Compound, Symmetry, Case, Method, Magnetization M [Bohr magnetons per atom]
trigonal Nb₂V₂CN₃ (11-20), #156, slab thickness = 7.2 Å, PBEsol, 0.22